DFT results

| compound | symmetry | system | method | result |
|---|---|---|---|---|
| Li3AsS3Te | R3m | - | DFT (LDA) | directional harmonic mean hole mass ⟨1/mh*⟩⁻¹ 1.553 m_0 |
| V2GaC | P63/mmc | -0.5% uniaxial strain along [1-100] | DFT-PBEsol | calculated E_gap 0.00 eV |
| Ca4Sn2S3O5 | Pm | +0.5% biaxial strain in the (001) plane | DFT (r2SCAN) | cell volume per atom 17.6 Å^3/atom |
| HfSnSe4 | Imm2 | - | MS0 | calculated Eg (direct) 0.936 eV |
| trigonal HfPtVS6 | P-31m | - | rev-vdW-DF2 | cell volume per atom 19.6 Å^3/atom |
| tetragonal ordered Ga0.5Al0.5Se | I4/mcm | - | DFT-PBEsol | lowest zone-center optical phonon frequency (negative if imaginary) -50.89 cm-1 |
| Ni2SiO4 | Fd-3m | at 20 GPa | hybrid DFT (HSE06) | calculated E_gap 4.69 eV |
| Ba2CoPO6 | Fm-3m | spins alternating (001) planes | DFT-PBEsol | cell volume per atom 11.9 Å^3/atom |
| Rb2SnH5F | I4mm | - | DFT (r2SCAN) | conduction-band effective mass 0.52 m_0 |
| tetragonal Ta2MnIn | P4/mmm | - | DFT (r2SCAN) | ρ_calc 13.01 g/cm³; mean nearest-neighbour distance 2.692 Å; unit cell dimension a 2.951 Å; c-axis lattice parameter 7.797 Å; ⟨d⟩ from the Ta site to its 13 NNs 2.914 Å |
| trigonal CTe2 | P-3m1 | - | rev-vdW-DF2 | cell volume per atom 20.9 Å^3/atom |
| orthorhombic ScCrB4 | Cmmm | - | DFT-PBEsol | ΔEf -0.74 eV per atom |
| BAsH5Br | Cmc21 | - | HSE06+D3 | calculated E_gap 5.92 eV |
| WIr5 | Amm2 | -2.4% biaxial strain in the (100) plane | PET-MAD-S 1.6 (machine-learned potential) | elastic strain energy 31.46 meV per atom; half-trace of the in-plane stress tensor (compression negative) -15.60 GPa |
| monoclinic In4BAs3Sb2 | Cm | - | DFT-PBEsol | ΔEf 0.01 eV per atom |
| monoclinic TaPtS4 | P2/m | at 1 GPa | HSE03 | calculated E_gap 0.00 eV |